When Ag2 Ba1 Se2 (C2/c, #15) is calculated with r2SCAN+rVV10 shifted to the HSE06 gap, the refractive index at 589 nm (at 35° from a) is 2.67, the refractive index at 589 nm (along b) is 2.80 and the refractive index at 589 nm (at 42° from c) is 2.99. When Cs3SrHg2F9 (P-3m1) is calculated with r2SCAN shifted to the HSE06 gap, the refractive index at 589 nm (across c) is 1.61 and the refractive index at 589 nm (along c) is 1.60.